{"compound": "TlCeCuS3", "space_group": "Cmcm", "method": "r2SCAN meta-GGA", "average Bader volume of Tl [Å³]": 30.2, "average Bader volume of Ce [Å³]": 18.2, "average Bader volume of Cu [Å³]": 13.2, "average Bader volume of S [Å³]": 28.1}